Calculated properties

According to LDA, Zn3Cd2S4Se (R3m) (remark: doubtful: it includes the strain energy of another functional's geometry) has an energy of formation of -0.8 eV/atom.
At the GGA-PBEsol level, Cr3Nb2Mo3N8 (Pm) (remark: not the ground state) shows an energy of formation of -0.6 eV/atom.
At the r²SCAN level, y-yttrium pyrosilicate shows a static permittivity of 9.
At the PBE+D3(BJ) level, AlB7N8 (P-6m2) (pressurized to 1.5 GPa) shows a lattice constant a of 2.606 Å, a lattice constant c of 25.73 Å, a density of 2.356 g/cm³, a mean distance to the nearest neighbour of 1.505 Å, a shortest distance from N to its first shell of neighbours of 1.505 Å and a longest distance from N to its first shell of neighbours of 1.505 Å.
At the rev-vdW-DF2 level, TiNiCl6 (R3) ((0001)-plane biaxial strain: -1.5%) shows a lattice constant a of 5.890 Å, a lattice constant c of 17.20 Å, a density of 3.077 g/cm³, a mean distance to the nearest neighbour of 2.349 Å, a shortest distance from Ti to its first shell of neighbours of 2.346 Å and a longest distance from Ti to its first shell of neighbours of 2.347 Å.
At the r²SCAN+rVV10 level, Pt2SSe3 (P-1) shows a computed band gap of 0.0 eV.
At the GGA-PBEsol level, Sc3InO6 (Cm) shows a density of 4.700 g/cm³, a mean distance to the nearest neighbour of 2.039 Å, a lattice constant a of 11.89 Å, a lattice constant b of 3.176 Å, a lattice constant c of 6.769 Å and a β of the conventional cell of 107.2 °.
According to GGA-PBE, CrSrSi2 (I4/mmm) (pressurized to 4 GPa) has a density of states within about 0.2 eV of the Fermi level of 0.479 states/eV per atom.